Computed values

In4AsS3 (space group I4/mmm, no. 139)
functional: r2SCAN
density: 5.85 g/cm³
energy above competing phases: 122 meV/atom
states at Fermi level: 0.35 per eV per atom

NiAlTeO6 (space group P1, no. 1)
functional: r2SCAN+U
density: 5.38 g/cm³
energy above competing phases: 201 meV/atom

o-P2O5
functional: r2SCAN
density: 2.66 g/cm³
energy above competing phases: 7 meV/atom
cohesive energy: 5.11 eV/atom
lab value: density 2900 kg/m³ (three-dimensional framework form); P4O10 (phase not stated): cohesive energy 6734.3 kJ/mol (298 K)

CuMn2O6 (space group P-31m)
functional: r2SCAN+U+rVV10
density: 5.32 g/cm³
energy above competing phases: 150 meV/atom
states at Fermi level: 0.40 per eV per atom

Mn4Co11Ge5 (space group R-3m, no. 166)
functional: r2SCAN
density: 8.87 g/cm³
energy above competing phases: 3 meV/atom
cohesive energy: 4.44 eV/atom
states at Fermi level: 0.37 per eV per atom

K3SiTe3 (space group C2/m, no. 12)
functional: r2SCAN
density: 3.32 g/cm³
energy above competing phases: -84 meV/atom
cohesive energy: 2.99 eV/atom
lab value: density 3.37 g/cm³ (monoclinic, calculated from X-ray cell)

KNaZn3O4 (space group Cm, no. 8)
functional: r2SCAN
density: 4.45 g/cm³
energy above competing phases: 7 meV/atom
cohesive energy: 3.55 eV/atom

LaNbSi (space group P4/nmm, no. 129)
functional: PBEsol
density: 6.48 g/cm³
energy above competing phases: 51 meV/atom
states at Fermi level: 0.66 per eV per atom

Ni3In (space group Pm-3m, no. 221)
functional: r2SCAN
density: 9.55 g/cm³
cohesive energy: 4.13 eV/atom
states at Fermi level: 0.669 per eV per atom

CaPd3P2 (space group C2/m, no. 12)
functional: r2SCAN
density: 7.02 g/cm³
energy above competing phases: 31 meV/atom
cohesive energy: 4.36 eV/atom
states at Fermi level: 0.45 per eV per atom

Lu2Co3Ru (space group R-3m, no. 166)
functional: r2SCAN
density: 11.25 g/cm³
energy above competing phases: -3 meV/atom
cohesive energy: 5.13 eV/atom
states at Fermi level: 0.61 per eV per atom

double perovskite Ca2ScTaO6
functional: r2SCAN
density: 5.48 g/cm³
energy above competing phases: -31 meV/atom
cohesive energy: 6.82 eV/atom